Computed values

Formula  System  Method  Remark  Mean O-Si ICOHP for added O bonded to 2 Si [eV]  Mean oxygen–silicon bond order (ICOBI) for added oxygen bound to 2 Si
4H-SiC(11-20), clean before adsorbing 29.8 O nm⁻²  1.07 nm² cell  r2SCAN+rVV10  a rebuilt layer, which a real surface needn't reach; from a provisional projection  -8.86  0.76